Fe3Co4Ni8Ga(112) slab (space group #139) by DFT (r2SCAN) → surface energy σ 2.50 J/m^2
ScZrFe4 (space group #216) by DFT (r2SCAN) → total magnetic moment per atom 1.16 μB/atom
GeTe2(103) slab (space group #122) by r2SCAN+rVV10 → surface energy σ 0.42 J/m^2
Sc3ZrN3(201) slab (space group #8) by DFT (PBEsol) → surface energy σ 1.91 J/m^2